{"compound": "LuPd(100) [Pm-3m]/LaCuO2(11-20) [R-3m] Schottky contact", "method": "r2SCAN+rVV10 with HSE06 band edges", "remark": "this method failed a lab check: a barrier's change between two metals on one substrate", "Schottky barrier to the conduction band [eV]": 1.00, "Schottky barrier to the valence band [eV]": 2.81}
{"compound": "R-3m Bi(01-15) on C2/c MgGeO3(11-1), fit 3", "method": "r2SCAN+rVV10 with HSE06 band edges", "remark": "this method failed a lab check: a barrier's change between two metals on one substrate", "Schottky barrier to the conduction band [eV]": 2.29, "Schottky barrier to the valence band [eV]": 2.29}
{"compound": "Na(100) [Im-3m]/Li2AgSb(100) [F-43m] Schottky contact", "method": "r2SCAN+rVV10 with HSE06 band edges", "remark": "this method failed a lab check: a barrier's change between two metals on one substrate", "Schottky barrier to the conduction band [eV]": 0.866, "Schottky barrier to the valence band [eV]": -0.201}
{"compound": "P4/mmm TiAl(110) on F-43m CdS(110)", "method": "r2SCAN+rVV10 with HSE06 band edges", "remark": "this method failed a lab check: a barrier's change between two metals on one substrate", "Schottky barrier to the conduction band [eV]": -0.122, "Schottky barrier to the valence band [eV]": 2.23}
{"compound": "Pm-3m LaB6(111) on Cmc21 Al4CO4(110)", "method": "r2SCAN+rVV10 with HSE06 band edges", "remark": "this method failed a lab check: a barrier's change between two metals on one substrate", "Schottky barrier to the conduction band [eV]": 2.56, "Schottky barrier to the valence band [eV]": 2.65}
{"compound": "Cmc21 MoP2(021) on P41212 MgAs4(100)", "method": "r2SCAN+rVV10 with HSE06 band edges", "remark": "this method failed a lab check: a barrier's change between two metals on one substrate", "Schottky barrier to the conduction band [eV]": 0.943, "Schottky barrier to the valence band [eV]": 0.460}
{"compound": "TaC(100) [Fm-3m]/AlF3(01-12) [R-3c] Schottky contact", "method": "r2SCAN+rVV10 with HSE06 band edges", "remark": "this method failed a lab check: a barrier's change between two metals on one substrate", "Schottky barrier to the conduction band [eV]": 1.31, "Schottky barrier to the valence band [eV]": 9.43}
{"compound": "Cu(111) [Fm-3m]/Ba3Nb2O8(0001) [R-3m] Schottky contact", "method": "r2SCAN+rVV10 with HSE06 band edges", "remark": "this method failed a lab check: a barrier's change between two metals on one substrate", "Schottky barrier to the conduction band [eV]": 3.37, "Schottky barrier to the valence band [eV]": 2.82}
{"compound": "Fm-3m LaH2(111) on R-3m CuAlO2(01-12)", "method": "r2SCAN+rVV10 with HSE06 band edges", "remark": "this method failed a lab check: a barrier's change between two metals on one substrate", "Schottky barrier to the conduction band [eV]": 0.574, "Schottky barrier to the valence band [eV]": 2.92}
{"compound": "Mo2N(101) [I4_1/amd]/LaScO3(111) [Pnma] Schottky contact", "method": "r2SCAN+rVV10 with HSE06 band edges", "remark": "this method failed a lab check: a barrier's change between two metals on one substrate", "Schottky barrier to the conduction band [eV]": 2.16, "Schottky barrier to the valence band [eV]": 3.68}
{"compound": "Sm on InAs(001)", "method": "r2SCAN with HSE06 band edges", "remark": "this method failed a lab check: a barrier's change between two contacts on one III–V crystal; this method failed a lab check: a barrier's change between two nitrides or other such compounds on Si or Ge; 4f levels left out", "Schottky barrier to the conduction band [eV]": -0.614, "Schottky barrier to the valence band [eV]": 0.863}
{"compound": "CrO2(110) [P4_2/mnm]/CaSe(100) [Fm-3m] Schottky contact, fit 2", "method": "r2SCAN+rVV10 with HSE06 band edges", "remark": "this method failed a lab check: a barrier's change between two metals on one substrate", "Schottky barrier to the conduction band [eV]": 2.44, "Schottky barrier to the valence band [eV]": 0.409}
{"compound": "NbAs2(001) [C2/m]/Ba3P2O8(0001) [R-3m] Schottky contact", "method": "r2SCAN+rVV10 with HSE06 band edges", "remark": "this method failed a lab check: a barrier's change between two metals on one substrate", "Schottky barrier to the conduction band [eV]": 2.03, "Schottky barrier to the valence band [eV]": 5.03}
{"compound": "Mg(0001) [P6_3/mmc]/LaYO3(100) [Pnma] Schottky contact", "method": "r2SCAN+rVV10 with HSE06 band edges", "remark": "this method failed a lab check: a barrier's change between two metals on one substrate", "Schottky barrier to the conduction band [eV]": 1.93, "Schottky barrier to the valence band [eV]": 4.43}
{"compound": "Ti5Si3/GaAs(100) contact", "method": "r2SCAN with HSE06 band edges", "remark": "this method failed a lab check: a barrier's change between two contacts on one III–V crystal; this method failed a lab check: a barrier's change between two nitrides or other such compounds on Si or Ge", "Schottky barrier to the conduction band [eV]": 0.750, "Schottky barrier to the valence band [eV]": 0.475}
{"compound": "ScB12(111) [Fm-3m]/GeS(100) [Pnma] Schottky contact, fit 2", "method": "r2SCAN+rVV10 with HSE06 band edges", "remark": "this method failed a lab check: a barrier's change between two metals on one substrate", "Schottky barrier to the conduction band [eV]": 0.237, "Schottky barrier to the valence band [eV]": 1.45}
{"compound": "monolayer HfS2 on a Ca2N electrode", "method": "r2SCAN+rVV10 with HSE06 band edges", "remark": "the sheet didn't stay whole; this method failed a lab check: a barrier's change between two contacts, against spectra", "Schottky barrier to the conduction band [eV]": 0.171, "Schottky barrier to the valence band [eV]": 1.88}
{"compound": "ZrRu(100) [Pm-3m]/HfZrO4(001) [P-1] [baddeleyite (001)] Schottky contact", "method": "r2SCAN+rVV10 with HSE06 band edges", "remark": "this method failed a lab check: a barrier's change between two metals on one substrate", "Schottky barrier to the conduction band [eV]": 0.749, "Schottky barrier to the valence band [eV]": 4.62}
{"compound": "VSi2/ZnTe(110) contact", "method": "r2SCAN with HSE06 band edges", "remark": "this method failed a lab check: a barrier's change between two contacts on one III–V crystal; this method failed a lab check: a barrier's change between two nitrides or other such compounds on Si or Ge", "Schottky barrier to the conduction band [eV]": 1.01, "Schottky barrier to the valence band [eV]": 0.950}
{"compound": "NiS(10-11) [R3m]/ZnPtF6(11-20) [R-3] Schottky contact, fit 2", "method": "r2SCAN+rVV10 with HSE06 band edges", "remark": "this method failed a lab check: a barrier's change between two metals on one substrate", "Schottky barrier to the conduction band [eV]": 0.752, "Schottky barrier to the valence band [eV]": 3.52}
{"compound": "TmMg(100) [Pm-3m]/NbFeSb(100) [F-43m] Schottky contact", "method": "r2SCAN+rVV10 with HSE06 band edges", "remark": "this method failed a lab check: a barrier's change between two metals on one substrate; 4f levels left out", "Schottky barrier to the conduction band [eV]": 0.402, "Schottky barrier to the valence band [eV]": 0.854}
{"compound": "NbN(10-10) [P-6m2]/BP(100) [F-43m] Schottky contact", "method": "r2SCAN+rVV10 with HSE06 band edges", "remark": "this method failed a lab check: a barrier's change between two metals on one substrate", "Schottky barrier to the conduction band [eV]": 1.30, "Schottky barrier to the valence band [eV]": 0.652}
{"compound": "NiS(11-20) [R3m]/RbLuS2(10-14) [R-3m] Schottky contact", "method": "r2SCAN+rVV10 with HSE06 band edges", "remark": "this method failed a lab check: a barrier's change between two metals on one substrate", "Schottky barrier to the conduction band [eV]": 2.44, "Schottky barrier to the valence band [eV]": 0.791}
{"compound": "V8N(100) [P4_2/mnm]/MgH2(100) [P4_2/mnm] Schottky contact", "method": "r2SCAN+rVV10 with HSE06 band edges", "remark": "this method failed a lab check: a barrier's change between two metals on one substrate", "Schottky barrier to the conduction band [eV]": 1.16, "Schottky barrier to the valence band [eV]": 3.72}
{"compound": "Al(111) [Fm-3m]/La2SiO5(100) [P2_1/c] Schottky contact", "method": "r2SCAN+rVV10 with HSE06 band edges", "remark": "this method failed a lab check: a barrier's change between two metals on one substrate", "Schottky barrier to the conduction band [eV]": 2.01, "Schottky barrier to the valence band [eV]": 4.23}
{"compound": "RuAl(100) [Pm-3m]/Y2O3(110) [Ia-3] Schottky contact, fit 2", "method": "r2SCAN+rVV10 with HSE06 band edges", "remark": "this method failed a lab check: a barrier's change between two metals on one substrate", "Schottky barrier to the conduction band [eV]": 2.07, "Schottky barrier to the valence band [eV]": 3.61}
{"compound": "monolayer SnO on a Ru(11-20) electrode", "method": "r2SCAN+rVV10 with HSE06 band edges", "remark": "the sheet didn't stay whole; this method failed a lab check: a barrier's change between two contacts, against spectra", "Schottky barrier to the conduction band [eV]": 2.59, "Schottky barrier to the valence band [eV]": 1.40}
{"compound": "BaPd(010) [Cmcm]/NbRuSb(110) [F-43m] Schottky contact, fit 2", "method": "r2SCAN+rVV10 with HSE06 band edges", "remark": "this method failed a lab check: a barrier's change between two metals on one substrate", "Schottky barrier to the conduction band [eV]": 0.513, "Schottky barrier to the valence band [eV]": 0.480}
{"compound": "NbGa3(001) [I4/mmm]/Bi2Ti4O11(100) [C2/c] Schottky contact", "method": "r2SCAN+rVV10 with HSE06 band edges", "remark": "this method failed a lab check: a barrier's change between two metals on one substrate", "Schottky barrier to the conduction band [eV]": 0.431, "Schottky barrier to the valence band [eV]": 3.13}
{"compound": "Pt3Si/Ge(111) contact", "method": "r2SCAN with HSE06 band edges", "Schottky barrier to the conduction band [eV]": 0.718, "Schottky barrier to the valence band [eV]": -0.0659}
{"compound": "Pnma SrRuO3(101) on Fm-3m TbN(100)", "method": "r2SCAN+rVV10 with HSE06 band edges", "remark": "this method failed a lab check: a barrier's change between two metals on one substrate; 4f levels left out", "Schottky barrier to the conduction band [eV]": 0.203, "Schottky barrier to the valence band [eV]": 0.526}
{"compound": "CoSi2(111) [Fm-3m]/CeO2(111) [Fm-3m] Schottky contact", "method": "r2SCAN+rVV10 with HSE06 band edges", "remark": "this method failed a lab check: a barrier's change between two metals on one substrate", "Schottky barrier to the conduction band [eV]": 0.740, "Schottky barrier to the valence band [eV]": 2.74}